Calculated properties

Compound & Space group & Case & lab value & Functional & Remark & Result \\
\hline
PtS & P42/mmc & +1.5% biaxial strain in the (100) plane, other dimensions held & - & PBEsol & without LO-TO splitting & highest Γ-point phonon frequency 448 cm-1 \\
wurtzite ZnO & P63mc & - & band gap 3.2 eV (wurtzite) & GW (G0W0 from PBE) & - & calculated bandgap 1.94 eV \\